Simulation summary

compound  symmetry  system  theory  remark  result  measured
CoNi3TaGe  No. 156  -  DFT-PBEsol  -  calculated Eg 0.0 eV  -
Al3PAs2  I-4m2  -  PET-OMat-S (machine-learned potential)  -  VRH shear modulus G 41.61 GPa; E_Hill 104.7 GPa; C11 136.1 GPa; C12 27.59 GPa; C13 52.67 GPa; C33 109.6 GPa  -
Ba2PtIrSb2  No. 187  -  hybrid DFT (HSE06)  -  calculated Eg 0.0 eV  -
Nb3B2  No. 127  +1% uniaxial strain along [110]  DFT-PBEsol  -  density of states N(E) averaged over approximately EF ± 0.2 eV 0.262 states/eV per atom; strain energy per atom 1.419 meV atom⁻¹; uniaxial stress (tension positive) 4.096 GPa  -
CoIr5Si3  I-4m2  -  HSE12s  -  calculated Eg 0.0 eV  -
W3Si2  P4/mbm  -2% biaxial strain in the (001) plane  DFT (r2SCAN)  -  volume 14 A^3/atom  -
HfSnS3Se  No. 8  -0.8% uniaxial strain along [010]  HSE06+D3(BJ)  -  calculated minimum direct band gap 1.169 eV  -
BaLuP2O8  P-3m1  at 2 GPa  TM  -  calculated Eg 0.0 eV  -
RePtS3Se  No. 156  -  hybrid DFT (HSE06)  -  calculated Eg 0.0 eV  -
AgNCO  No. 8  -  DFT (r2SCAN)  -  calculated Eg 2.6 eV  -
ordered W0.25Mo0.75Se2  No. 187  -  rev-vdW-DF2  -  heat of formation -0.6 eV atom⁻¹  -
La3In3Se2S4  No. 1  -  DFT-PBEsol  -  volume 28 A^3/atom  -
SrCdF4  Cmcm  -  PET-OMat-S (machine-learned potential)  -  minimum optical phonon frequency ω_min at the Γ point (imaginary modes negative) -86.50 1/cm  -
WCu7  Fm-3m  -  r²SCAN+rVV10  -  volume 12 A^3/atom  -
GaAl5As6  No. 25  +2.4% biaxial strain in the (001) plane, other dimensions held  DFT-PBEsol  doubtful  εs 13  -
Nd2Ni4AlSi3  No. 115  -  DFT (r2SCAN)  -  heat of formation -0.8 eV atom⁻¹  -
Ca2AlO4  No. 139  -  r²SCAN-L  doubtful: it includes the strain energy of another functional's geometry  heat of formation -2.9 eV atom⁻¹  -
Y2ScGaO6  No. 148  -  DFT (r2SCAN)  -  volume 12 A^3/atom  -
BaRhBiO6  P-31c  -  DFT-PBEsol  -  magnetic moment per atom 0.2 μ_B/atom  -
V7Sn  No. 139  -  DFT (r2SCAN)  -  C33 273.1 GPa; C44 50.11 GPa; VRH Poisson's ratio 0.349; isotropic aggregate VP 6.169 km s⁻¹; vt (polycrystal) 2.974 km s⁻¹; elastic-constant Debye temperature TD 410.9 K  -
rhombohedral perovskite LAO  -  +4.5% shear strain between [0001] and [11-20]  hybrid DFT (HSE06)  -  calculated minimum direct band gap 4.907 eV; median energy of optical excitations 10.66 eV  unstrained LaAlO3 (perovskite, R-3c): band gap = 5.6 eV
ordered Ge1.5Si1.5N4  No. 5  -  PET-MAD-S 1.6+D3(BJ) (machine-learned potential)  -  bulk modulus 246 GPa  -
Mn3STe2  P3m1  -  PBEsol+DMFT  -  calculated Eg 0.4 eV  -
K2NaLaF6  No. 87  -  hybrid DFT (HSE06)  -  calculated Eg 8.3 eV  -